Computed values

When Mn_Ni at the Σ5(310)[001] STGB in NiAl (CsCl structure) (1.29 solute atoms per nm²) is calculated with r²SCAN, the minimum Mn-Al distance is 2.60 angstrom, the minimum Mn-Ni distance is 2.79 angstrom, the expansion normal to the boundary relative to the clean boundary is 0.06 angstrom and the Mn solute magnetic moment is 3.42 μ_B.